crystal  symmetry  case  theory  remark  result
Al$_{2}$CuBa  R$\bar{3}$m, #166  using the BaPtAl$_{2}$ cell parameters  PBEsol  doubtful  Drude plasma energy (in the basal plane) 5.008 eV; Drude plasma energy (along c) 3.153 eV
InSiTe3  P-31m  -  HSE03  -  theoretical band gap 0.9 eV